DFT results

crystal; space group; system; functional; electron work function [eV]
BaCuGa; Pnma; (101) surface plane; r2SCAN; 1.8
L10 NiPt; P4/mmm; (001) surface plane; r2SCAN; 4.2
SrNiIn4; Cmcm; (100) surface, no spin; r2SCAN; 3.8
Fe2Pd5; C2/c; (201) surface plane; r2SCAN; 4.8
AcB2C; R-3m; (01-12) surface plane; r2SCAN; 2.6
Ni3ZnN; Pm-3m; (310) surface, no spin; PBEsol; 4.8
Y3Ge8; Immm; (010) surface plane; r2SCAN; 4.0
TaNi; Pmma; (111) surface plane; r2SCAN; 4.4
ZrAuZn; P63/mmc; (11-24) surface plane; r2SCAN; 4.0
Th2NS; R-3m; (10-14) surface; r2SCAN; 2.0
NbGaAl2; I-4m2; (110) surface plane; r2SCAN; 4.1
GaRe2O6; P-31m; (11-22) surface plane; r2SCAN; 5.0
NbZn2Al; P4/mmm; (112) surface; r2SCAN; 4.3
Ag3Br4; R-3m; (0001) surface plane; r²SCAN+rVV10; 6.9
Sc4TaC4; C2/m; (101) surface plane; r2SCAN; 3.4
umangite (Cu3Se2); -; (301) surface plane; r2SCAN; 5.2